PBE predicts that Ca9SnGe2O3 in P-3m1 has a ΔE_mix vs. Pm-3m Ca3SnO and Pm-3m Ca3GeO of 2.757 meV/atom.
PBEsol+D3 gives ordered Ca3Sn0.5Ge0.5O in Fm-3m, cubic a ΔE_mix vs. Pm-3m Ca3SnO and Pm-3m Ca3GeO of 4.153 meV/atom and a highest Gamma-point phonon wavenumber of the calculated cell of 386.8 cm^-1.